Simulation summary

a single adatom of Hf at a step of type A (square microfacet) on Pd(111) was studied in transition-state theory on r²SCAN+rVV10 with PBEsol's prefactor (remark: this method missed its lab check on barriers; the adatom is metastable, as it's lower once it enters or rearranges the surface; the slab's magnetism may be an artefact; only a scale, as the barrier is under 3 kT), where its terrace site-to-site jump frequency per path at 25 °C equals 2.1e+11 s⁻¹, its terrace site-to-site jump frequency per path at 100 °C equals 3.4e+11 s⁻¹, its terrace site-to-site jump frequency per path at 250 °C equals 5.8e+11 s⁻¹ and its terrace site-to-site jump frequency per path at 400 °C equals 7.9e+11 s⁻¹.